DFT results

ZrTiH2 in Pmmm, +3% uniaxial strain along [010] / SevenNet-0 (machine-learned potential) / strain energy per atom 2.992 meV per atom / tension-positive uniaxial stress 2.547 GPa
TiNiSi₄ in R3̄m, no. 166 / r2SCAN (remark: doubtful: it includes the strain energy of another functional's geometry) / ΔEf -0.3 eV per atom